Calculated properties

| Crystal | Space group | Case | Theory | Remark | Result |
|---|---|---|---|---|---|
| rhombohedral zinc orthotellurate | R3 | Fe-for-Zn substitution (site 1 of 3), 16.7% Fe substitution | PBEsol | doubtful: the moment doesn't fit the electron count, so bands are partly filled on this k-mesh | total spin magnetic moment of the cell 4.2 Bohr magnetons; largest on-site spin moment 3.486 Bohr magnetons |
| cubic Sc2MnSe4 | Fd-3m | neutral Mn vacancy defect, 28 atoms/cell | PBE | - | average displacement of first-nearest-neighbor atoms away from the defect site 0.011 Å; maximum host-atom displacement 0.104 Å |
| LaMnSi2 | Cmcm | (001) surface, 8.0 Å film | PBEsol | - | density of states N(E) averaged over approximately EF ± 0.2 eV 0.640 states/eV per atom; near-EF spin polarization -11.67 %; largest on-site spin moment 2.670 Bohr magnetons |
| cubic ordered BaZr0.5Ti0.5O3 | Fm-3m | neutral Ti vacancy defect, 40 atoms/cell | PBE | doubtful: the moment doesn't fit the electron count, so bands are partly filled on this k-mesh | total spin magnetic moment of the cell 3.335 Bohr magnetons; largest on-site spin moment 0.397 Bohr magnetons |
| VMoN2 | P-6m2 | neutral V vacancy, 32-atom cell | PW91 | - | density of states N(E) averaged over approximately EF ± 0.4 eV 0.490 states/eV per atom |
| monoclinic ordered Ta0.5Nb0.5Al3(010) surface | C2/m | 9.6 Å thick film | PBE | - | E_surf 1.98 J/m^2 |
| InCr3O4Cl4 | - | sheet | LDA | - | largest on-site spin moment 2.873 Bohr magnetons |
| D03-ordered triiron aluminide(110) surface | - | 8.1 Å thick film | LDA | - | magnetic moment per atom 1.56 Bohr magnetons per atom |
| hexagonal TaW2C3(11-20) surface | P-6m2 | 8.8 Å thick film | r2SCAN | doubtful: it includes the strain energy of another functional's geometry | E_surf 3.55 J/m^2 |
| orthorhombic CaZnF4(010) surface | Cmmm | 14.1 Å thick film | PBEsol | - | avg. NN distance rNN 2.066 Å; slab thickness between the outermost nuclei 13.28 Å; separation of the closest pair of atoms 1.978 Å |
| zinc blende Si0.5Ge0.5 | - | - | PBEsol | - | lattice parameter along the a axis 5.538 Å; density 3.938 g/cc; avg. NN distance rNN 2.398 Å; shortest distance between non-H atoms 2.398 Å |
| ScGa2AlO6 | R3 | Ge substituting for Al, 1 in 4 | PBEsol | - | lattice parameter along the a axis 5.047 Å; unit-cell parameter c 13.64 Å; ⟨d⟩ from the doped site to its 6 NNs 2.015 Å; per-atom volume change ΔV/V0 2.150 % |